{"compound": "RuTi", "space_group": "Pm-3m", "method": "r2SCAN", "mean Bader charge on ruthenium [e]": -1.45, "mean Bader charge on titanium [e]": 1.45}